{"formula": "Zr2HfPbSi2O12", "sg": "No. 5", "xc": "HSE", "remark": "doubtful: it includes the strain energy of another functional's geometry", "energy of mixing from ZrHfSiO6 and ZrPbSiO6 in the P2 structure [meV/atom]": 0.328}